First-principles data

compound, system, functional, remark, Ta 4f7/2 chemical shift referenced to the substrate's own Ta 4f7/2 line [eV]
distorted form of the adsorbate-free c-TaN(100) surface, "surface Ta atom (bonded to 5 N and H; 0.7 Å below the adsorbate-free surface's top heavy atom) beside intact adsorbed Sn(NMe2)4, adsorbed at an areal density of 0.65/nm²", RPBE ΔSCF on r²SCAN+rVV10 geometries, "its lab check passed, but had no case like this; the thin slab distorts; the surface is metastable, as it has a lower form; the slab is probably too thin, so it may be 0.4 eV off; at best metastable, as a reacted form is lower", -0.28